Calculated properties

PBEsol gives Li substituting for Pd (next to 4 Hf and 8 Pd) in HfMnPd6 [P4/mmm] (1 in 24) an energy of substitution of 0.43 eV.
SCAN+rVV10 predicts that tellurium incorporated on the sulfur sublattice (Te_S) in CuAu-ordered copper aluminum disulfide (1 in 32) (remark: doubtful: it includes the strain energy of another functional's geometry) has an energy of substitution of 1.82 eV.
PET-OMAD-S (machine-learned potential) gives tin incorporated on the arsenic sublattice (Sn_As) in triclinic La6As2P3Se [No. 2] (1 in 6) an energy of substitution of 2.03 eV.
r2SCAN predicts that Ag substituting for Au (site 3 of 4) in Au4Ga3Sb3 [P3m1] (1 in 12) has an energy of substitution of 0.64 eV.
r2SCAN predicts that nitrogen incorporated on the oxygen sublattice (N_O) (site 2 of 4) in orthorhombic silica (SiO2) [No. 51] (1 in 24) has an energy of substitution of 5.32 eV.
MS2 gives tantalum incorporated on the vanadium sublattice (Ta_V) (site 1 of 2) in rhombohedral HfV2MoO6 [No. 146] (1 in 8) (remark: doubtful: it includes the strain energy of another functional's geometry) an energy of substitution of -3.80 eV.
r2SCAN predicts that arsenic incorporated on the silicon sublattice (As_Si) in tetragonal Ga2SiTe [No. 122] (1 in 8) has an energy of substitution of -0.02 eV.
r2SCAN predicts that phosphorus incorporated on the boron sublattice (P_B) in rhombohedral Sr2Pt6BSb [No. 166] (1 in 4) has an energy of substitution of 0.14 eV.
PBEsol gives beryllium incorporated on the aluminum sublattice (Be_Al) in tetragonal copper aluminate (CuAl2O4) [No. 141] (1 in 8) an energy of substitution of 3.38 eV.
PET-OMat-S (machine-learned potential) predicts that Au substituting for Ir (site 3 of 3) in Ca2Ir5B4 [Fmmm] (1 in 15) has an energy of substitution of 2.05 eV.
PBEsol gives phosphorus incorporated on the carbon sublattice (P_C) (site 1 of 2) in hexagonal Zr4NiC3 [No. 194] (1 in 18) an energy of substitution of 0.07 eV.
PBEsol predicts that B substituting for C in V3AlC2 [P63/mmc] (1 in 16) has an energy of substitution of 0.45 eV.